CsKTl2F4 [P2/m, #10] by HSE → theoretical least direct gap 4.05 eV, theoretical band gap with spin-orbit coupling 3.84 eV, theoretical least direct gap with spin-orbit coupling 3.84 eV
PdBiSb [P21/m, #11] by r²SCAN+rVV10 → unscreened plasma energy of free electrons 5.09 eV, least unscreened plasma energy over polarisations 4.58 eV, lowest plasmon 15.53 eV, plasmonic quality −ε1/ε2 at 633 nm 0.30, sunlight absorbed by an opaque piece 34 %, daylight through a 10 nm film 19 %